Calculated properties

formula & symmetry & system & functional & remark & result \\
\hline
H-terminated GaN(0001)-(2×2) with N adatoms & - & neutral Si atom on Ga's site, 1.05 nm² surface cell & RPBE//r2SCAN+rVV10 & r2SCAN+rVV10 missed its lab check; the polar slab has an unscreened field & segregation energy from the fifth atomic layer to the top atomic layer (a covered site) (negative if favourable) -0.28 eV; segregation energy from the fifth atomic layer to the top atomic layer (a site that bears an adatom) (negative if favourable) 0.38 eV; total-energy difference E$_3$ − E$_5$ for segregation from the fifth to the third atomic layer -0.28 eV \\
wurtzite AlN with Ca on 12.5% of the cation sites and Hf on 12.5% of the cation sites & - & stress-free, one quasi-random Al36Ca6Hf6N48 cell, single domain & PBEsol & not checked against measurements & elastic stiffness constant C$_{11}$ 283 GPa; elastic stiffness constant C$_{12}$ 135 GPa; elastic stiffness constant C$_{13}$ 116 GPa; elastic stiffness constant C$_{33}$ 222 GPa; elastic stiffness constant C$_{44}$ 87 GPa \\
amorphous In-Ga-Zn oxide (In:Ga:Zn = 10:1:1) & - & In atom (neighbours O at 2.06, 2.12, 2.17, 2.20, 2.35 and 2.43 Å; nearest metal In at 3.25 Å; 5.93 Å from the defect) at an O vacancy holding one H (charge 0; as H on metal; the missing O was bonded to 4 In; nearest metals In at 1.9 Å, In at 2.3 Å, Zn at 2.6 Å, In at 2.8 Å and In at 2.9 Å) & r²SCAN & a learned potential made the glass; it may ionize in a larger cell; this form is never the stable one in HSE06 & local s spin magnetization inside the PAW sphere 0.004 electrons; l = 1 projected spin population in the atom's PAW augmentation sphere 0.002 electrons; net spin of d character in the atom's projector augmented-wave sphere 0.001 electrons \\
interstitial H near the interface of HfO$_2$/SiO$_2$ on Si(110) & - & 1.7 Å into the amorphous SiO2 from interface 4, the lower (110) face of Si against SiO2, bonded to 1 O at charge +1, bonded to 2 Hf at charge -1 & HISS & one site in one model; a metastable level in HSE06; the H stays a proton, with its electrons on the stack's own atoms; a charge may be bound only by the small cell; its depth differs with its charge; the same calculation in HSE06 missed its lab check & Fermi energy relative to the Si VBM at which charge states 0 and -1 are equally stable 0.50 eV \\
electron-attachment-induced cleavage of vapor-phase NBr$_3$ into neutral NBr$_2$ and the atomic bromine anion & - & - & ωB97M-V//ωB97X-D3(BJ) & not checked against measurements & minimum energy thermochemically required for the reaction at 0 K -2.12 eV \\
TaCl5* + AlCl2* → TaCl4* + AlCl3* on Al3Ta(110) (Al termination) & - & - & r2SCAN+rVV10//rev-vdW-DF2 & this method puts whole depositions too far uphill; the program warned about an electronic state & reaction energy with each species adsorbed separately -1.42 eV \\
monoclinic HfO2 & P21/c & F on O's site next to interstitial N, charge +1, spin 1/2, on the O site with 3 Hf at a mean 2.08 Å, about C1 symmetry, nucleus: O with 1 N at 1.39 Å and 3 Hf at 2.16 to 2.31 Å, 1.39 Å from the atom with the most spin & HSE06 & this charge is never the stable one & oxygen-17 hyperfine interaction tensor eigenvalue closest to zero 11.8 MHz; ¹⁷O A-tensor eigenvalue of intermediate magnitude 15.7 MHz; ¹⁷O A-tensor eigenvalue of largest magnitude -86.7 MHz; core correction A$_{1c}$ to the ¹⁷O Fermi-contact hyperfine coupling 26.4 MHz \\
Hf$_{0.75}$Zr$_{0.25}$O$_2$:Al (Pca2₁, 12.5% cation-site substitution, 3.12% of O sites vacant for charge balance) & - & cell and ions relaxed to zero stress, single Hf$_{21}$Zr$_7$Al$_4$O$_{62}$ SQS cell & r²SCAN & not checked against measurements; uncertain, as one strain is very soft & arithmetic mean of the Voigt and Reuss bulk moduli 160 GPa; shear modulus (Voigt–Reuss–Hill average) 73 GPa \\
3C-silicon carbide & - & interstitial sodium atom, q = +1, no scattering by free electrons or holes & r2SCAN + T-matrix and Boltzmann transport & this method missed its lab check on dopants that give free carriers; the defect's scattering is probably a little low; may not be converged in the phonon mesh & phononic thermal conductivity at 300 K with 1 × 10¹⁷ defects per cubic centimeter 504 W/m-K; κ$_{lat}$(300 K) at a defect concentration of 1×10¹⁸ cm⁻³ 497 W/m-K; phonon thermal conductivity at 300 K and a defect density of 1 × 10¹⁹ cm⁻³ 440 W/m-K; lattice thermal conductivity κ$_L$ (300 K, 1e20 defects/cm³) 277 W/m-K; lattice thermal conductivity at 300 K for a defect concentration of 1 × 10²¹ cm⁻³ 131 W/m-K \\
B-Nb2O5 & C2/c & Si on Nb's site & r2SCAN with HSE06 band edges & such peaks were too low in GaN; this method missed its lab check on levels & vertical emission energy for radiative electron capture by the 0 state 1.96 eV \\
InGaZnO$_4$ (amorphous) & - & O atom (bonded to 3 In and 1 Zn; 2.65 Å from the defect) at an O vacancy holding one H (charge +1; as H on metal; the missing O was bonded to 3 In and 1 Ga; nearest metals In at 2.1 Å, In at 2.2 Å, Ga at 2.3 Å, In at 2.3 Å and Ga at 3.3 Å) & r²SCAN & such values missed their lab check; a learned potential made the glass & NQCC C_Q for ¹⁷O 4.34 MHz; asymmetry η$_Q$ of the quadrupole coupling tensor 0.47 \\
Al in place of one Si atom 5.1 Å below the Si-terminated C49-TiSi2(021) surface & - & axes a < c < b & r2SCAN+rVV10 on rescaled rev-vdW-DF2 geometries & the same calculation in rev-vdW-DF2 missed its lab check on pure metals; the real surface would probably be partly covered by its own adatoms & energy to replace one silicon atom with aluminum using the elemental solids as reservoirs 0.14 eV \\
O on N's site in a stack of monoclinic HfO2(001) between TiN(111) electrodes & - & 3.5 Å inside the electrode from interface 1, at a site bonded to 6 Ti, 6.3×10¹³ per cm² & r²SCAN & one site in one model; not checked against measurements & ΔE$_f$ at the gate-electrode Fermi level, O$_2$ and N$_2$ molecules as references -1.68 eV \\
amorphous SiO$_2$ film surface with an areal OH density of 4.1/nm² & - & reaction O-H* + HfCl4 → O-HfCl3* + HCl at a full inhibitor layer of 1,2,4-triazole (bound by triazole + OH* → C2H2N3* + H2O; 3.4 per nm²), less one molecule per cell,, 1.45 nm² slab cell, gas phase at 10 Pa & transition-state theory on optB88-vdW//r2SCAN+rVV10 & not checked against measurements; one patch of a glass that a learned potential made; the slab has a lower form; with estimated vibrations & Arrhenius activation energy for reaction from the adsorbed state (250 °C) 0.78 eV; log10 of the rate constant from the adsorbed state in s⁻¹ at 250 °C 5.6; log10 of the rate constant of the reverse reaction in s⁻¹ at 250 °C 5.4; Arrhenius activation energy for product desorption into the gas phase at 250 °C 0.44 eV; log10 of the desorption rate constant of the gaseous product in s⁻¹ at 250 °C 11.4; log10 of the reactive sticking probability at 250 °C 0.0 \\
gas-phase ion-pair formation e⁻ + EtNH2 → NH2CH2CH2⁺ (rearranged) + H⁻ + e⁻ & - & parent molecule: ethylamine & CCSD(T)//ωB97X-D3(BJ) & not checked against measurements & minimum energy thermochemically required for the reaction at 0 K 8.84 eV \\
gas-phase reaction Zn(iPrCp)2 → Zn(iPrCp) + iPrCp & - & - & r2SCAN-D4//PBE0-D3(BJ) & not checked against measurements & BDE_298 233.0 kJ mol⁻¹ \\